DFT results

1. gas-phase reaction Pt(acac)2 + H2O → Pt(OH)(acac) + Hacac, acac: acetylacetonato: CCSD(T)//PBE0-D3(BJ) (remark: not checked against measurements) reaction enthalpy at 298 K 213.7 kJ/mol
2. gas-phase insertion reaction of SiH2 with TaF5 giving Ta(SiH2F)F4: ωB97M-V//ωB97X-D3(BJ) (remark: this method missed its lab check on transition metals' reaction enthalpies) reaction enthalpy at 298 K -165.2 kJ/mol, Gibbs energy of reaction at 100 °C and 1 bar -113.8 kJ/mol, Gibbs energy of reaction at 200 °C and 1 bar -99.4 kJ/mol, Gibbs energy of reaction at 300 °C and 1 bar -85.1 kJ/mol, Gibbs energy of reaction at 400 °C and 1 bar -70.8 kJ/mol
3. the gas-phase reaction AlCl2(OiPr) → AlCl2(OH) + propene: PBE0-D3(BJ) (remark: not checked against measurements) reaction enthalpy at 298 K 67.9 kJ/mol, reaction entropy at 298 K and 1 bar 181 J/(mol K)
4. gas-phase reaction Al(CH3)I2 → AlI2 + CH3: r2SCAN-D4//PBE0-D3(BJ) (remark: not checked against measurements) reaction enthalpy at 298 K 305.1 kJ/mol